DFT results

Crystal, Symmetry, Functional, Calculated VBM–CBM gap [eV]
CsBr2F, P4/mmm, r2SCAN+rVV10, 2.10